r2SCAN run on missing O atom with N added, near the boundary of amorphous Al2O3 on amorphous InGaZn4O7, 1.0 Å into the amorphous InGaZn4O7 from interface 1 (remark: one site in one model; a lower structure may be missing; not checked against measurements) finished: E_reaction (passivation, N2 reservoir) at EF = E_midgap of amorphous InGaZn4O7, negative for exothermic = 1.56 eV, passivation reaction energy with NH3 as source and 3/2 H2 as by-product, EF at mid-gap of amorphous InGaZn4O7 (negative if exothermic) = 2.55 eV
HSE06 run on an O vacancy with added N near the interface of amorphous Al2O3 on bixbyite In2O3(001), 7.3 Å into the bixbyite In2O3 from interface 1 (remark: one site in one model; not checked against measurements) finished: ΔE_rxn of passivation at EF = (Ec + Ev)/2 of bixbyite In2O3 (reference: N2 molecules, negative = exothermic) = 3.29 eV, passivation reaction energy (negative if exothermic) from NH3, releasing 3/2 H2 (Fermi level at mid-gap of bixbyite In2O3) = 4.41 eV
HISS run on missing O atom with N added, near the boundary of amorphous SiO2 on amorphous InGaZnO4, 0.7 Å into the amorphous InGaZnO4 from interface 2 (remark: one site in one model; a lower structure may be missing; not checked against measurements) finished: E_reaction (passivation, N2 reservoir) at EF = E_midgap of amorphous InGaZnO4, negative for exothermic = 2.85 eV, passivation reaction energy with NH3 as source and 3/2 H2 as by-product, EF at mid-gap of amorphous InGaZnO4 (negative if exothermic) = 4.08 eV
HISS run on an O vacancy with added N near the interface of amorphous Al2O3 on amorphous InGaZnO4, 2.0 Å into the amorphous Al2O3 from interface 1 (remark: one site in one model; a lower structure may be missing; includes a wider rearrangement of the stack; not checked against measurements) finished: E_reaction (passivation, N2 reservoir) at EF = E_midgap of amorphous InGaZnO4, negative for exothermic = 1.86 eV, passivation reaction energy with NH3 as source and 3/2 H2 as by-product, EF at mid-gap of amorphous InGaZnO4 (negative if exothermic) = 3.08 eV
r2SCAN run on missing O atom with N added, near the boundary of amorphous Al2O3 on amorphous In3GaZn2O8, 0.6 Å into the amorphous In3GaZn2O8 from interface 2 (remark: one site in one model; a lower structure may be missing; includes a wider rearrangement of the stack; not checked against measurements) finished: E_reaction (passivation, N2 reservoir) at EF = E_midgap of amorphous In3GaZn2O8, negative for exothermic = 1.52 eV, passivation reaction energy with NH3 as source and 3/2 H2 as by-product, EF at mid-gap of amorphous In3GaZn2O8 (negative if exothermic) = 2.51 eV
HSE06 run on missing O atom with N added, near the boundary of amorphous Al2O3 on amorphous InGa3Zn2O8, 0.3 Å into the amorphous InGa3Zn2O8 from interface 1 (remark: one site in one model; includes a wider rearrangement of the stack; a lower structure may be missing; a nearby site is lower; a lower state of another sort isn't counted; not checked against measurements) finished: E_reaction (passivation, N2 reservoir) at EF = E_midgap of amorphous InGa3Zn2O8, negative for exothermic = 2.28 eV, passivation reaction energy with NH3 as source and 3/2 H2 as by-product, EF at mid-gap of amorphous InGa3Zn2O8 (negative if exothermic) = 3.39 eV